Formula  Case  Theory  Remark  Result
a-SiO2 with a surface OH coverage of 4.1 per nm²  reaction [C4H12NSi]* + Ru(acac)2(CO)2 → [C4H12NSi]Ru(acac)2(CO)* + CO (Ru(acac)2(CO)2 = bis(acetylacetonato)dicarbonylruthenium) at a full inhibitor layer of bis(dimethylamino)dimethylsilane (bound by SiMe2(NMe2)2 + H* → SiC4H12N* + C2H7N; 2.1 per nm²), 1.45 nm² cell  optB88-vdW//r2SCAN+rVV10  not checked against measurements; one patch of a glass that a learned potential made; the slab has a lower form  transition-state energy relative to the separated reactants 1.23 eV; activation barrier from the adsorbed state 2.33 eV; E(adsorbed products) − E(separated reactants) -0.03 eV; reaction energy to the fully separated products, referenced to the separated reactants 0.22 eV
bare Ru(0001)  reaction Hf(NEtMe)4 → C12H31HfN4* + H* (by C-H scission; Hf(NEtMe)4 = tetrakis(ethylmethylamido)hafnium) at a full inhibitor layer of (dimethylamino)trimethylsilane (bound by SiMe3(NMe2) → SiC5H14N* + ½ H2; 1.9 per nm²), 1.57 nm² cell  optB88-vdW//r2SCAN+rVV10  not checked against measurements; an unconfirmed saddle; the inhibitors move aside, over an unknown barrier  transition-state energy relative to the separated reactants -0.10 eV; activation barrier from the adsorbed state 0.78 eV; change in transition-state energy on inhibition, inhibited minus uninhibited, most favourable site on each surface 2.52 eV